Calculated properties

We ran r2SCAN meta-GGA on Ba6PdPt2Ag (R3) and found that its plasma frequency is 2.08 eV, its rms Fermi velocity is 3.16 ×10⁵ m/s, its resistivity times mean free path is 39.6 ×10⁻¹⁶ Ω m², its lowest plasma frequency is 1.99 eV, its highest plasma frequency is 2.26 eV and its resistivity times mean free path along best axis is 35.7 ×10⁻¹⁶ Ω m².
We ran r2SCAN meta-GGA on YAg₈Al₄ (#139) and found that its reflectance (450 nm) is 54 %, its reflectance (550 nm) is 55 %, its reflectance (633 nm) is 67 % and its reflectance (650 nm) is 68 %.